DFT results

Within DD-r2SCAN, the B_Si–Pt_Si complex in Si (elemental silicon) (total spin moment of 1 μB in the 0 charge state and 0 μB in the -1 charge state) (remark: such values missed their lab check) is found to have a vertical luminescence energy for conduction-band electron capture, initial defect charge 0 of 0.33 eV, a Franck-Condon photoionization energy for electron release from charge -1 of 0.51 eV, an E_em for hole capture at q = -1 (vertical, if radiative) of 0.64 eV and an E_opt (vertical), hole photoionization to the valence band from charge 0 of 0.82 eV.
Within DD-r2SCAN, the Hf_In–V_Ga complex in InGaZnO4 (indium gallium zinc oxide) in P2/m (cation-ordered structure, In site coordinated by 6 O, average distance 2.19 Å, total magnetic moment 2 μB for q = 0 and 1 μB for q = -1) (remark: one charge is never the lowest (negative U); such values missed their lab check) is found to have a vertical luminescence energy for conduction-band electron capture, initial defect charge 0 of 0.97 eV, a Franck-Condon photoionization energy for electron release from charge -1 of 3.38 eV, an E_em for hole capture at q = -1 (vertical, if radiative) of 0.70 eV and an E_opt (vertical), hole photoionization to the valence band from charge 0 of 3.11 eV.
Within r2SCAN, S on O's site in rutile SnO2 in P42/mnm (net spin 1 μB at charge +5 and 0 μB at charge +4) (remark: one charge is never the lowest (negative U); the same atoms are lower as another defect; it has rearranged away from the named sites; an unsure charge correction; one charge would lose its carrier to a band; such energies were too low in their lab check) is found to have a vertical luminescence energy for conduction-band electron capture, initial defect charge +5 of 0.49 eV and an E_opt (vertical), hole photoionization to the valence band from charge +5 of 1.29 eV.
The V_O–V_O complex in baddeleyite-type hafnium dioxide (O sites with 4 Hf ligands, mean bond length 2.20 Å, and 3 Hf ligands, mean bond length 2.08 Å, net spin moment 0 μB when the charge is +2 and 1 μB when it is +1, metastable geometry at charge +2) was studied in DD-r2SCAN (remark: the pair isn't bound at some charges; such values missed their lab check), where its vertical luminescence energy for conduction-band electron capture, initial defect charge +2 equals 1.69 eV and its Franck-Condon photoionization energy for electron release from charge +1 equals 3.39 eV.
The Cl_C–V_Si complex in 4H-carborundum in P63mc (C_h–Si_k site pair, total magnetization 1 μ_B (q = 0) and 0 μ_B (q = -1)) was studied in HISS (remark: such values missed their lab check), where its vertical luminescence energy for conduction-band electron capture, initial defect charge 0 equals 0.91 eV, its Franck-Condon photoionization energy for electron release from charge -1 equals 1.84 eV, its E_em for hole capture at q = -1 (vertical, if radiative) equals 1.84 eV and its E_opt (vertical), hole photoionization to the valence band from charge 0 equals 2.77 eV.
Within DD-r2SCAN, the N_O defect in anatase (titanium(IV) oxide) (total spin moment of 0 μB in the +1 charge state and 1 μB in the 0 charge state, with a metastable structure in the +1 charge state) (remark: one charge is never the lowest (negative U); a lower electronic state was found; such values missed their lab check) is found to have a vertical luminescence energy for conduction-band electron capture, initial defect charge +1 of 2.34 eV.
Cl on S's site in 2H-MoS2 in P63/mmc (net spin 0 μB at charge +1 and 1 μB at charge 0) was studied in DD-r2SCAN (remark: such values missed their lab check), where its vertical luminescence energy for conduction-band electron capture, initial defect charge +1 equals 0.40 eV, its Franck-Condon photoionization energy for electron release from charge 0 equals 0.81 eV, its E_em for hole capture at q = 0 (vertical, if radiative) equals 0.56 eV and its E_opt (vertical), hole photoionization to the valence band from charge +1 equals 0.97 eV.
Within r2SCAN, the Ni_La defect in hexagonal lanthanum(III) oxide in P-3m1 (total spin moment of 3 μB in the 0 charge state and 2 μB in the -1 charge state) (remark: such energies were too low in their lab check) is found to have a vertical luminescence energy for conduction-band electron capture, initial defect charge 0 of 1.69 eV and a Franck-Condon photoionization energy for electron release from charge -1 of 3.89 eV.
Within HISS, the Mg_Al–V_Al complex in AlN (aluminium nitride) (total spin moment of 2 μB in the 0 charge state and 3 μB in the -1 charge state) (remark: the spin is unsure; may be a broken-symmetry spin state; such values missed their lab check) is found to have a vertical luminescence energy for conduction-band electron capture, initial defect charge 0 of 3.83 eV, a Franck-Condon photoionization energy for electron release from charge -1 of 5.30 eV, an E_em for hole capture at q = -1 (vertical, if radiative) of 1.32 eV and an E_opt (vertical), hole photoionization to the valence band from charge 0 of 2.79 eV.
Within r2SCAN, the Ag_Ti defect in antiferrodistortive strontium titanium oxide (total spin moment of 0 μB in the +1 charge state and 1 μB in the 0 charge state) (remark: the same atoms are lower as another defect; one charge is never the lowest (negative U); depends on the cell's size; may include a distortion of the host itself; such energies were too low in their lab check) is found to have a vertical luminescence energy for conduction-band electron capture, initial defect charge +1 of 0.80 eV and an E_opt (vertical), hole photoionization to the valence band from charge +1 of 1.50 eV.
The Cr_Al defect in rhombohedral lanthanum aluminum oxide in R-3c (total spin moment of 1 μB in the +2 charge state and 2 μB in the +1 charge state) was studied in DD-r2SCAN (remark: a lower electronic state was found; such values missed their lab check), where its vertical luminescence energy for conduction-band electron capture, initial defect charge +2 equals 4.73 eV and its E_opt (vertical), hole photoionization to the valence band from charge +2 equals 1.52 eV.
The O_i defect in C-type yttrium(III) oxide (total spin moment of 0 μB in the +2 charge state and 1 μB in the +1 charge state) was studied in HSE06 (remark: such energies were too low in their lab check), where its vertical luminescence energy for conduction-band electron capture, initial defect charge +2 equals 0.76 eV.
The Si_C–V_C complex in C (carbon) in Fd-3m (total spin moment of 1 μB in the +1 charge state and 2 μB in the 0 charge state) was studied in DD-r2SCAN (remark: such values missed their lab check), where its vertical luminescence energy for conduction-band electron capture, initial defect charge +1 equals 5.36 eV, its Franck-Condon photoionization energy for electron release from charge 0 equals 5.51 eV, its E_em for hole capture at q = 0 (vertical, if radiative) equals 0.07 eV and its E_opt (vertical), hole photoionization to the valence band from charge +1 equals 0.22 eV.
Within HISS, the V_Be defect in wurtzite beryllium monoxide in P63mc (total spin moment of 3 μB in the +1 charge state and 2 μB in the 0 charge state) (remark: such values missed their lab check) is found to have a vertical luminescence energy for conduction-band electron capture, initial defect charge +1 of 7.88 eV, a Franck-Condon photoionization energy for electron release from charge 0 of 10.43 eV, an E_em for hole capture at q = 0 (vertical, if radiative) of 0.41 eV and an E_opt (vertical), hole photoionization to the valence band from charge +1 of 2.97 eV.
Within DD-r2SCAN, the Ge_Si–H_i complex in beta-trisilicon tetranitride (total spin moment of 1 μB in the -2 charge state and 0 μB in the -3 charge state, with a metastable structure in the -2 charge state) (remark: it has rearranged away from the named sites; one charge is never the lowest (negative U); the pair isn't bound at some charges; such values missed their lab check) is found to have a vertical luminescence energy for conduction-band electron capture, initial defect charge -2 of 0.12 eV, a Franck-Condon photoionization energy for electron release from charge -3 of 3.21 eV, an E_em for hole capture at q = -3 (vertical, if radiative) of 3.74 eV and an E_opt (vertical), hole photoionization to the valence band from charge -2 of 6.84 eV.
The Ge_Si–Sn_Si complex in alpha-quartz silicon(IV) oxide (total spin moment of 1 μB in the -1 charge state and 0 μB in the -2 charge state) was studied in HISS (remark: the same atoms are lower as another defect; such values missed their lab check), where its vertical luminescence energy for conduction-band electron capture, initial defect charge -1 equals 0.08 eV, its Franck-Condon photoionization energy for electron release from charge -2 equals 3.30 eV, its E_em for hole capture at q = -2 (vertical, if radiative) equals 5.67 eV and its E_opt (vertical), hole photoionization to the valence band from charge -1 equals 8.89 eV.
Within HISS, the P_O defect in ZnO (zinc monoxide) (total spin moment of 1 μB in the +2 charge state and 0 μB in the +1 charge state) (remark: one charge is never the lowest (negative U); such values missed their lab check) is found to have a vertical luminescence energy for conduction-band electron capture, initial defect charge +2 of 0.83 eV, a Franck-Condon photoionization energy for electron release from charge +1 of 2.80 eV, an E_em for hole capture at q = +1 (vertical, if radiative) of 0.66 eV and an E_opt (vertical), hole photoionization to the valence band from charge +2 of 2.63 eV.
Within r2SCAN, the Se_O defect in monoclinic zirconium oxide in P21/c (oxygen site having 3 zirconium neighbours, mean distance 2.09 Å, excess of spin-up over spin-down worth 0 μB at charge 0 and 1 μB at charge -1) (remark: one charge would lose its carrier to a band; the host also self-traps holes; such energies were too low in their lab check) is found to have an E_em for hole capture at q = -1 (vertical, if radiative) of 3.63 eV.
Within HSE06, the Zn_Hf defect in hafnon (hafnium(IV) silicate) (total spin moment of 1 μB in the -1 charge state and 0 μB in the -2 charge state) (remark: one charge is never the lowest (negative U); such energies were too low in their lab check) is found to have a vertical luminescence energy for conduction-band electron capture, initial defect charge -1 of 4.86 eV, a Franck-Condon photoionization energy for electron release from charge -2 of 6.99 eV, an E_em for hole capture at q = -2 (vertical, if radiative) of 0.25 eV and an E_opt (vertical), hole photoionization to the valence band from charge -1 of 2.38 eV.
Within r2SCAN, the N_B defect in h-boron nitride in P63/mmc (total spin moment of 0 μB in the +2 charge state and 1 μB in the +1 charge state) (remark: one charge would lose its carrier to a band; such energies were too low in their lab check) is found to have a vertical luminescence energy for conduction-band electron capture, initial defect charge +2 of 4.47 eV and an E_opt (vertical), hole photoionization to the valence band from charge +2 of 0.31 eV.
Within r2SCAN, the Ge_Mg defect in MgO (magnesium monoxide) (total spin moment of 1 μB in the +1 charge state and 0 μB in the 0 charge state) (remark: one charge is never the lowest (negative U); such energies were too low in their lab check) is found to have a vertical luminescence energy for conduction-band electron capture, initial defect charge +1 of 1.21 eV, a Franck-Condon photoionization energy for electron release from charge 0 of 4.20 eV, an E_em for hole capture at q = 0 (vertical, if radiative) of 1.49 eV and an E_opt (vertical), hole photoionization to the valence band from charge +1 of 4.48 eV.
The Ru_Ga defect in CuAu-I ordered In0.5Ga0.5As in P-4m2 (total spin moment of 0 μB in the +1 charge state and 1 μB in the 0 charge state) was studied in HISS (remark: such values missed their lab check), where its vertical luminescence energy for conduction-band electron capture, initial defect charge +1 equals 0.28 eV, its Franck-Condon photoionization energy for electron release from charge 0 equals 0.75 eV, its E_em for hole capture at q = 0 (vertical, if radiative) equals 0.19 eV and its E_opt (vertical), hole photoionization to the valence band from charge +1 equals 0.66 eV.
Within r2SCAN, Ge on Zn's site in zinc-blende ZnSe in F-43m (net spin 0 μB at charge +2 and 1 μB at charge +1) (remark: such energies were too low in their lab check) is found to have a vertical luminescence energy for conduction-band electron capture, initial defect charge +2 of 0.67 eV, a Franck-Condon photoionization energy for electron release from charge +1 of 1.70 eV, an E_em for hole capture at q = +1 (vertical, if radiative) of 0.17 eV and an E_opt (vertical), hole photoionization to the valence band from charge +2 of 1.21 eV.
Within HSE06, the F_O–V_In complex in bixbyite indium sesquioxide in Ia-3 (indium site having 6 oxygen neighbours, mean distance 2.19 Å, excess of spin-up over spin-down worth 1 μB at charge -1 and 0 μB at charge -2) (remark: one charge is never the lowest (negative U); the host also self-traps holes; such energies were too low in their lab check) is found to have an E_em for hole capture at q = -2 (vertical, if radiative) of 0.67 eV.